We ran r2SCAN on MgAg3Al2 (P63/mmc) and found that its optical dielectric constant (real part, 633 nm) is -16 and its Im(ε) at 633 nm is 20.
We ran r²SCAN+rVV10 on CsPdH (Cmcm, No. 63) and found that its Cs 5p electron count per atom (filled states) is 5.9, its VBM-referenced center of mass of the occupied Cs 5p partial DOS is -8.96 eV, its Pd 4d electron count per atom (filled states) is 9.6, its VBM-referenced center of mass of the occupied Pd 4d partial DOS is -1.21 eV, its H 1s electron count per atom (filled states) is 1.3 and its VBM-referenced center of mass of the occupied H 1s partial DOS is -4.19 eV.
We ran r2SCAN on ScPdAg2 (F-43m, No. 216) and found that its average Bader volume of Sc is 10.9 Å³, its average Bader volume of Pd is 21.1 Å³ and its average Bader volume of Ag is 19.0 Å³.
We ran r²SCAN+U+rVV10 on TlCaMnCl6 (P-3, No. 147) and found that its Mn-projected spin moment magnitude from a calculation with spin-orbit coupling is 4.37 μB.
When ScNi4Sb (F-43m, No. 216) is calculated with r2SCAN, the ΔEf is -0.3 eV/atom.
We ran r2SCAN on SrAgSn (Imm2, No. 44) and found that its bulk modulus B0 is 47 GPa.
When CaRh2Ga3 (Cmcm, No. 63) is calculated with r2SCAN, the ε″ (interband, 3 eV) is 7.4 and the ε″ (interband, 5 eV) is 6.8.
We ran r²SCAN+U on magnesium manganite (Imma, No. 74) and found that its antiferromagnetic-to-paramagnetic transition temperature is 144 K, its mean-field ordering temperature is 208 K, its ΘCW is 36 K, its magnon bandwidth W is 58 meV, its maximum magnon propagation speed is 5.6 km/s and its slowest magnon speed is 2.9 km/s. In experiments on MgMn2O4 (I41/amd), the Curie-Weiss temperature is -500 K. In experiments on MgMn2O4 (spinel), the Néel temperature is 49 K.
When HgNbCl4 (P4/mcc, No. 124) is calculated with r²SCAN+rVV10, the Fermi-level DOS including spin-orbit effects is 0.08 per eV per atom.
We ran r2SCAN on Au5Ge2Sb2 (C2/m, No. 12) and found that its ΔEf is 0.1 eV/atom.
We ran r²SCAN+SOC on Ba6N3HBr2 (P-3m1) and found that its spin-orbit-induced spin splitting in the valence band is 0.00 meV, its spin-splitting coefficient αVB is 0.00 eV Å, its SOC-induced conduction-band spin splitting is 0.00 meV and its CB spin-splitting coefficient α is 0.00 eV Å.
We ran r2SCAN on V3Ru4Ga (Pmmm, No. 47) and found that its intensity reflection coefficient at 450 nm is 61 %, its intensity reflection coefficient at 550 nm is 62 %, its intensity reflection coefficient at 633 nm is 61 % and its intensity reflection coefficient at 650 nm is 61 %.
We ran r2SCAN on Zr2TiZnC (P4/mmm, No. 123) and found that its ωp is 1.61 eV, its root mean square (RMS) electron velocity on the Fermi surface is 2.31 ×10⁵ m/s, its electrical resistivity times electron MFP is 51.0 ×10⁻¹⁶ Ω m², its lowest free-carrier plasma energy is 1.29 eV, its ħω_p (max) is 1.75 eV and its resistivity–mean free path product along the best axis is 47.3 ×10⁻¹⁶ Ω m².
We ran HSE06 on Ba3ScBi3 (P21/c, No. 14) and found that its computed minimum direct band gap is 1.53 eV, its computed electronic band gap Eg with SOC included is 1.25 eV and its computed minimum direct band gap with spin-orbit coupling is 1.28 eV.
We ran HSE06 on CeMgPd2As2 (P-3m1, No. 164) and found that its max. abs. magnetic moment per Ce atom (within atomic spheres) is 0.97 μB.
We ran r²SCAN+U on MnNpCl5 (C2/c, No. 15) and found that its dNN(Mn–Cl) is 2.38 Å and its dNN(Np–Cl) is 2.76 Å.
When LiCe2CuO2Se2 (P-4m2) is calculated with r²SCAN shifted to the HSE06 gap, the ordinary refractive index at 589 nm is 2.36 and the index of refraction along c at a wavelength of 589 nm is 2.29.
We ran r²SCAN+rVV10 on YCuSnTe3 (Pnma) and found that its me* is 0.49 mₑ.
When CaPdSi (P21/c) is calculated with r2SCAN, the Pd 4d electron count per atom (filled states) is 9.4, the centroid of the occupied Pd 4d PDOS (EF = 0) is -3.76 eV, the Si 3p electron count per atom (filled states) is 3.4 and the centroid of the occupied Si 3p PDOS (EF = 0) is -2.99 eV.
We ran r2SCAN on Ta5VW4 (P4/mmm, No. 123) and found that its logarithmic volume derivative of the magnetic moment is 4.88 and its bulk modulus under hydrostatic loading is 229 GPa.
When TlPbCo2Cl8 (R-3, No. 148) is calculated with r²SCAN+U+rVV10, the Fermi-level DOS including spin-orbit effects is 0.33 per eV per atom.
We ran r2SCAN on Y4PtPS2 (P2/m) and found that its ρλ product along the least favorable axis is 33.0 ×10⁻¹⁶ Ω m².
When Mg7Ga2Al2 (P-1) is calculated with r2SCAN, the Ga 4s electron count per atom (filled states) is 1.5, the centroid of the occupied Ga 4s PDOS (EF = 0) is -6.58 eV, the Ga 4p electron count per atom (filled states) is 3.4, the centroid of the occupied Ga 4p PDOS (EF = 0) is -2.71 eV, the Al 3p electron count per atom (filled states) is 3.3 and the centroid of the occupied Al 3p PDOS (EF = 0) is -2.74 eV.
We ran r²SCAN+rVV10 on Cs3Sn2I2Br5 (I4/mmm, No. 139) and found that its dNN(Sn–Br) is 2.89 Å, its dNN(Sn–I) is 3.12 Å, its dNN(Cs–I) is 3.81 Å and its dNN(Cs–Br) is 3.82 Å.